With r2SCAN+U, we obtain for NiMn₂(BO₃)₂ (Pnn2) a transport spin polarization for the optimal current direction of 0.0 %, a largest altermagnetic splitting between spin-up and spin-down bands of 0.00 eV, a mean altermagnetic spin-splitting energy ⟨ΔE⟩ of 0.000 eV and an energy of the lowest non-altermagnetic order relative to the lowest altermagnetic order of -6.1 meV per magnetic atom.